DFT results

crystal	symmetry	system	functional	remark	result
wz-Al₀.₆₇Sc₀.₃₃N with a cation-site Y concentration of 8.33%	-	(0001) epitaxial film, -3% biaxial strain, alloy modeled by one Al₂₈Sc₁₆Y₄N₄₈ SQS	HSE06 on r2SCAN+rVV10 geometries	this method missed its lab check	calculated band gap (counting any defect levels) 4.41 eV
diamond cubic silicon	-	niobium interstitial defect, charge 0, spin 1/2, about C3v symmetry, nucleus: Nb with 10 Si at 2.45 to 2.81 Å, part of the defect and with the most spin	PBEsol on HSE06 geometries	transition-metal guests' couplings missed their lab check; sensitive to the k-mesh; much of the isotropic part may be the PAW potential's error; the PAW potential put a test molecule's isotropic part far off; the orbital term is left out, and may be large	⁹³Nb isotropic hyperfine coupling constant -17.7 MHz
transition state of the gas-phase abstraction Ru(dmbd)(CO)3 + H → Ru(CH3C(CH2)C(CH2)CH2)(CO)3 + H2	-	doublet path; dmbd: 2,3-dimethylbutadiene	ωB97X-D3(BJ)	-	imaginary frequency ν‡ (absolute value) 1447 cm^-1; q_Hirshfeld (first reactant fragment) 0.01 e; integrated spin density on the atoms of reactant 1 0.58
CsCl-type NiAl (1 1 0) planar fault (initial APB vector 1/2[1 1̄ 1], final vector ≈ [0.7 -0.7 0.5])	-	-	r2SCAN	it slid to another displacement vector as it relaxed	excess volume divided by interface area, δV 0.09 Å; shortest aluminum-aluminum distance 2.73 Å; smallest distance between an aluminum atom and any nickel atom 2.45 Å; shortest nickel-nickel distance 2.67 Å
RuAl(110) with 1.0 F per nm² on its terrace	-	etch step *AlF + *F → AlF2(g) (the Al is an adatom, and takes F from the terrace), 1.00 nm² surface cell	transition-state theory on r2SCAN+rVV10	not checked against measurements; r2SCAN+rVV10's magnetism here may be an artefact; the products lie above the transition state	log10(k/s⁻¹) for barrier crossing at 25 °C 11.5; log10(k/s⁻¹) for barrier crossing at 250 °C 12.1
rhodium–iridium neutral-atom pair in isolation	-	spin treatment: unrestricted, state: lowest found	scalar-relativistic CCSD(T)	unlike r2SCAN's	twice the total spin projection (2S_z) at 1.2 Å 0.00; twice the total spin projection (2S_z) at 2 Å 2
Lu₃Ir₂Ge₃	#63	crystal structure from r²SCAN, cell edges a, b, c in order of increasing length	LAK	-	ballistic-limit conductance per cross-sectional area, current crossing the (001) plane 0.256 ×10¹⁵ S/m²; ballistic-limit conductance per cross-sectional area, current crossing the (100) plane 0.372 ×10¹⁵ S/m²; ballistic-limit conductance per cross-sectional area, current crossing the (010) plane 0.240 ×10¹⁵ S/m²; ballistic-limit conductance per cross-sectional area, current crossing the (110) plane 0.361 ×10¹⁵ S/m²; ballistic-limit conductance per cross-sectional area, current crossing the (101) plane 0.367 ×10¹⁵ S/m²; ballistic-limit conductance per cross-sectional area, current crossing the (011) plane 0.240 ×10¹⁵ S/m²
gas-phase reaction Mo(CO)5(NCMe) → Mo(CO)4(NCMe) + CO	-	NCMe: acetonitrile	r2SCAN-D4//PBE0-D3(BJ)	this method missed its lab check	BDE_298 161.3 kJ mol⁻¹
a-SiO₂ (4.1 OH/nm²)	-	reaction toluidine → C7H8N* + H* (by N-H scission, opening one of the surface's Si-O bonds; toluidine = p-toluidine), 1.45 nm² supercell	HSE06-D3(BJ)//r2SCAN+rVV10	not checked against measurements; one patch of a glass that a learned potential made; the slab has a lower form	E(adsorbed products) − E(separated reactants) -0.37 eV
copper dialuminide	#140	complex of one Al atom on an Cu site and one Cu vacancy	r2SCAN + transition-state theory with r2SCAN vibrations	this method missed its lab check on diffusion in compounds	lg D of the migrating defect in the [001] direction (c axis), D in cm² s⁻¹, 300 °C -10.5
the gas-phase dissociative ionization e⁻ + TaI2 → TaI + I⁺ + 2 e⁻	-	-	r2SCAN-D4//ωB97X-D3(BJ)	not checked against measurements; includes a large, rough spin-orbit shift; a ground state's spin is unsure	Eth (thermochemical, 0 K) 14.33 eV
H₃PO₄-assisted Si-O hydrolysis step in aqueous etching of SiO₂ (modeled by the Si(OH)₂F-OSi(OH)₃ cluster)	-	3 additional explicit water molecules, 1 M etchant, associative mechanism	ωB97M-V/SMD//B3LYP-D4	this method missed its lab check; in ωB97M-V/SMD it lies below a neighboring minimum, so is no barrier from that side	G_rel of the 2nd TS (2 H transfers, T = 25 °C, zero at isolated reactants) 48.9 kJ mol⁻¹; TS3 free energy vs. free reactants (Si-O bond rupture, 25 °C) 48.5 kJ mol⁻¹
tetragonal (P42/nmc) HfO2 with Gd on 6.25% of the cation sites, Si on 3.12% of the cation sites and compensating vacancies on 1.56% of the O sites	-	stress-free, one quasi-random Hf29Gd2SiO63 cell	PBEsol	the same calculation in r2SCAN+rVV10 missed its lab check; the tetragonal cell is distorted, and is tetragonal only on average	relative energy (polar Pca2_1 phase = 0) -8.7 meV per formula unit
one HF molecule on free-standing monolayer h-BN with a triangular nine-atom hole (six B and three N) whose 9 rim atoms each carry one H	-	-	RPBE-D3(0) on r2SCAN+rVV10 geometries	r2SCAN+rVV10 missed its lab check on the few such cases measured; a lower path may be missing; partly strain, at r2SCAN+rVV10's lattice constant	barrier to pass through the sheet from its deepest physisorption well 0.31 eV; ΔE‡ (in-pore well → highest point of the path through) 0.31 eV
ZrO₂:Y (6.25 cat%) in the monoclinic P21/c phase with compensating V_O on 1.56% of sites	-	+2% biaxial strain relative to the polar phase's (001) plane, lowest-energy orientation for this phase, one Zr₃₀Y₂O₆₃ SQS cell	PBEsol	not checked against measurements	total energy difference with respect to the Pca2_1 ferroelectric film -74.2 meV per formula unit
gaseous Co(O2CH)2	-	name: bis(formato)cobalt	r2SCAN-D4//ωB97X-D3(BJ)	not checked against measurements	ionization energy without geometry relaxation 9.56 eV; adiabatic ionization energy 8.78 eV; vertical electron affinity EA_v 0.84 eV; adiabatic electron affinity (rearranged anion) 1.54 eV; VDE of the rearranged anion 2.79 eV
beta-silicon nitride	-	carbon–aluminum complex (C_Si–Al_Si), charge 0, spin 1/2, about C1 symmetry, nucleus: N with 2 Si at 1.71 Å and 1 Al at 1.84 Å, 2.71 Å from the atom with the most spin	r2SCAN on HSE06 geometries	-	¹⁴N quadrupole coupling constant e²qQ/h 0.90 MHz; atomic spin population (Voronoi partitioning) 0.138 electrons
wurtzite Ga₀.₉₃₃Sc₀.₀₆₇N, 180° domain wall, (112̄0) wall plane	-	inversion domain boundary of armchair type, one random atomic arrangement on 240 sites, no configurational averaging	r2SCAN+rVV10	-	a_single-domain 3.199 Å; lattice parameter c of a single domain 5.189 Å
amorphous indium gallium oxide with an atomic In:Ga ratio of 1:1	-	O atom (bonded to 1 In and 2 Ga; 3.83 Å from the defect) at interstitial H (charge +1; as a hydroxyl; nearest metals In at 2.7 Å, In at 2.7 Å, Ga at 2.8 Å, In at 2.8 Å and In at 2.9 Å)	LAK on r2SCAN geometries	such values missed their lab check; a learned potential made the glass; includes a lasting rearrangement of the glass	oxygen-17 quadrupolar coupling C_Q 4.67 MHz
the Σ83 (119)[1-10] symmetric tilt grain boundary in fcc Ag	-	-	r2SCAN + Landauer transport	this method missed its lab check; may include another fault beside the boundary; a lower structure may exist	areal resistance 0.0964 fΩ m²; average probability of electron reflection 7.69 %; Landauer G/A 0.7970 ×10¹⁵ S/m²
hydroxylated bixbyite In₂O₃(111) (3.4 bridging OH nm⁻²) after exchange of 0.6 OH nm⁻² for F	-	1.78 nm² surface cell	RPBE//r2SCAN+rVV10	-	change in the vacuum level from the unmodified surface, with potentials aligned deep in the slab 0.24 eV
a-HfO₂ (6.7 OH/nm²)	-	reaction O-H* + HfCp2Me2 → O-Hf(C5H5)2Me* + CH4 (HfCp2Me2 = bis(cyclopentadienyl)dimethylhafnium) at a full inhibitor layer of butanethiol (bound by BuSH + OH* → C4H9S* + H2O; 3.3 per nm²), less one molecule per cell,, supercell area 1.19 nm², p_gas = 10 Pa	transition-state theory on ωB97M-V//r2SCAN+rVV10	not checked against measurements; one patch of a glass that a learned potential made; with estimated vibrations	Ea,des of the gaseous product at 250 °C (Arrhenius) 0.07 eV; log10 of the desorption rate constant of the gaseous product in s⁻¹ at 250 °C 12.3
tin–cesium neutral-atom pair in isolation	-	energetically lowest electronic state obtained	scalar-relativistic r2SCAN	-	highest occupied molecular orbital (HOMO) energy at r = 2.4 Å -2.70 eV; highest occupied molecular orbital (HOMO) energy at r = 2.6 Å -2.80 eV; highest occupied molecular orbital (HOMO) energy at r = 2.8 Å -3.00 eV; highest occupied molecular orbital (HOMO) energy at r = 3 Å -3.13 eV
amorphous In-Ga-Zn-O (In:Ga:Zn = 1:1:4)	-	Zn atom (bonded to 4 O; 1.89 Å from the defect) at an O vacancy holding one H (charge -1; as H on metal; the missing O was bonded to 4 Zn; nearest metals Zn at 1.9 Å, Zn at 2.1 Å, Zn at 2.1 Å, Zn at 2.8 Å and Zn at 3.0 Å)	r2SCAN	such values missed their lab check; a learned potential made the glass; it may ionize in a larger cell; metals trap two of the electrons, and in HSE06 such forms are almost never as stable as charge +1	C_Q (e²qQ/h) of ⁶⁷Zn 36.0 MHz; EFG asymmetry parameter η 0.43
amorphous Al2O3 with 7.2 OH per nm²	-	C atom (bonded to 2 H, O and C) of intact adsorbed EtOH, coverage 0.90 per nm²	r2SCAN on r2SCAN+rVV10 geometries	one small patch, and a learned potential made the glass; the surface is metastable, as it has a lower form	C Bader charge (ground state) 0.42 e; q_Bader(C) with the core hole (hole charge included) -0.60 e; adsorbate's uptake of Bader electrons in response to core ionisation (overstates the charge transfer) 0.11
bare Cu(111) surface	-	one impact of a neutral 35 eV Ar atom, at normal incidence, aiming point 0.1 Å from the highest Cu atom, line of incidence 0.10 Å from surface Cu and 1.36 Å from Cu at a depth of 2.1 Å, substrate at 0 K, when the force on the projectile peaks	r2SCAN	not checked against measurements; one trajectory, not a mean	system potential energy measured from that of the unperturbed target and the free projectile 22.74 eV
InGaZnO₄ quenched into the amorphous state at 270 K ps⁻¹	-	O atom (bonded to 2 In, 1 Ga and 1 Zn at 1.92 to 2.37 Å), undefected host, quenched structure no. 8	r2SCAN	such values missed their lab check; a learned potential made the glass; the sign means little, as η is near 1	oxygen-17 quadrupolar coupling C_Q -2.40 MHz; EFG asymmetry parameter η 0.94
the aqueous cleavage of the Ge-Si bond of GeH(GeH3)2-SiH3 (a cluster model of SiGe) by HF	-	3 further explicit waters, etchant at 1 mol/L, direct path with no adduct	LC-ωPBE-D3(BJ)/SMD//B3LYP-D4	this method missed its lab check	Gibbs free energy of association of the separated reactants into the reactant complex at 25 °C 26.0 kJ mol⁻¹; transition-state free energy relative to infinitely separated reactants at 25 °C (Ge–F bond forms as Ge–Si bond breaks, with H transfer) 201.0 kJ mol⁻¹; G(product complex) − G(separated reactants) at 25 °C 30.5 kJ mol⁻¹
single-layer MoS₂	-	one impact of a neutral 25 eV H atom, perpendicular impact on a slab at 0 K, lateral offsets of 1.44 and 1.89 Å from two uppermost S atoms, depth positive below the highest host atom and negative above	r2SCAN molecular dynamics	one trajectory, not a mean	slab kinetic energy at 5.6 fs 0.01 eV; slab kinetic energy at 6.1 fs 0.01 eV; slab kinetic energy at 7.4 fs 0.02 eV; slab kinetic energy at 9.3 fs 0.03 eV; slab kinetic energy at 10.2 fs 0.03 eV; slab kinetic energy at 12 fs 0.02 eV
wurtzite zinc(II) oxide	-	vacancy–fluorine complex (V_Zn–F_O), charge 0, spin 1/2, about C1 symmetry, nucleus: Zn with 4 O at 1.94 to 2.00 Å, 2.0 Å from the atom with the most spin, the higher in isotropic coupling's size of 2 such	DD-PBE0 on HSE06 geometries	the isotropic part lacks core polarization	a_iso(⁶⁷Zn) -19.6 MHz; ⁶⁷Zn anisotropic hyperfine constant b (A∥ = a + 2b) -1.93 MHz
the first transition state in the aqueous cleavage of the Si-O bond of Si(OSiH3)3-OH (a cluster model of SiO2) by NH2O⁻	-	3 further explicit waters, etchant at 1 mol/L, associative path; at this point: Si-O forms	ωB97M-V/SMD//B3LYP-D4	-	Si-O Wiberg bond order (bond to the leaving group) 0.77; intrinsic atomic orbital (IAO) charge on the Si center 1.89 e; IAO atomic charge on the departing O atom -0.90 e; Wiberg bond index of the forming Si–O bond 0.19
SiMe3Cl adsorbed on hydroxylated bixbyite Y2O3(111), with 3.1 bridging OH per nm²	-	molecularly adsorbed at 0.52 per nm²	r2SCAN+rVV10	not checked against measurements; at best metastable, as a reacted form is lower in r2SCAN+rVV10	binding energy to the surface (negative if bound) -0.75 eV